Simulation summary

HgPb2O2Cl2 (#12); MS1; average volume per atom 23.1 Å³/atom